According to N12, the (101) surface of Li2GeF6 (P42/mnm) (8.1 Å film) has an electron affinity of 2.5 eV.
According to r2SCAN, a substitutional Ba impurity at the Cs site (8-fold site) in cesium manganese hydride Cs₃MnH₅ (I4/mcm) (1 in 12) has a net spin moment of the cell of 19 μB and a largest spin moment on one atom of 3.673 μB.
According to PBEsol, the (001) surface of SiGe (Pmma) (16.6 Å film, hydrogen-capped) has an ionization energy of 4.5 eV.
According to rVV10, Cl₂IV (Cmcm) has a formation energy of -1.2 eV per atom.
At the SevenNet-0 (machine-learned potential) level, the (10-10) surface of SrSn2Se3 (P-3m1) (11.1 Å film) shows a surface energy of 0.3 J/m².
According to PBEsol, a sheet of In2Ga4Te5Se (remark: doubtful) has an electron affinity of 3.6 eV.
According to r2SCAN, the (010) surface of α-Li2IrO3 (C2/m) (4.2 Å film) has a density of states within about 0.2 eV of the Fermi level of 0.647 states/eV per atom.
According to r2SCAN, a neutral N vacancy (next to 3 Sc and 3 Ti) in Sc5Ti3N8 (R-3m) (32-atom cell) has a density of states within about 0.4 eV of the Fermi level of 0.277 states/eV per atom.
According to r²SCAN+rVV10, a substitutional Ru impurity at the Al site in cobalt aluminum silicide Co₂AlSi₂ (P3̄m1) (1 in 6) has a density of states within about 0.4 eV of the Fermi level of 0.348 states/eV per atom, a spin polarisation near the Fermi level of -6.90 %, a net spin moment of the cell of 3.135 μB and a largest spin moment on one atom of 1.450 μB.
At the PBEsol level, CGe₂Mo₂Y₂ (C2/m) shows a density of states within about 0.2 eV of the Fermi level of 0.279 states/eV per atom, a shear modulus (Hill average) of 71.25 GPa, a Young's modulus (Hill average) of 182.8 GPa, a Poisson's ratio (Hill average) of 0.283, a longitudinal speed of sound in a polycrystal of 5.761 km/s and a transverse speed of sound in a polycrystal of 3.170 km/s.
At the LDA level, the (112̄0) surface plane of lithium vanadium selenide LiVSe₂ (R3m) (10.1 Å film) (remark: doubtful: it includes the strain energy of another functional's geometry) shows a surface energy of 1.1 J/m².
At the HISS level, the (010) surface of sigma-Ni2P2O7 (P21/c) (9.8 Å film) (remark: not the ground state; doubtful: it includes the strain energy of another functional's geometry) shows a surface energy of 0.6 J/m².